Crystal, System, Functional, Remark, Result
α-cristobalite SiO2(101) with 4.9 Q³ silanols/nm², "C atom (in C9H23HfN3; bonded to 3 H and N; C-N 1.45 Å; one of 2 alike) of the adsorbed product of the step O-Hf(NEtMe)3* + H → O-Hf(NEtMe)2(NMeCHMe)* + H2 (earlier: Hf(NEtMe)4 binds at O-H and loses NEtMe as HNEtMe), coverage 0.61 per nm²", HSE06 ΔSCF on r²SCAN+rVV10 geometries, "its lab check passed, but had no case like this; the product may have lower forms", "core-level C 1s binding energy (from the vacuum level of the adsorbate-free surface, calibrated to one measured line) 290.61 eV"
fluorine-terminated m-HfO2(001) with a bridging F density of 7.6 nm⁻², "C atom (bonded to 3 H and O) of intact adsorbed MeOH, coverage 0.95 per nm²", PBEsol ΔSCF on r²SCAN+rVV10 geometries, "its lab check passed, but had no case like this; one of several forms of this termination; the surface is metastable, as it has a lower form", "core-level C 1s binding energy (from the vacuum level of the adsorbate-free surface, calibrated to one measured line) 292.35 eV"
pristine Ru(0001), "C atom (bonded to H and 2 C; one of 2 alike) of intact adsorbed Mo(C6H6)2, coverage 0.99 per nm²", r²SCAN ΔSCF on r²SCAN+rVV10 geometries, "its lab check passed, but had no case like this; partly dissociated, with a bond stretched by over 18%; at best metastable, as a reacted form is lower", "core-level C 1s binding energy (from the Fermi level, calibrated to one measured line) 284.32 eV"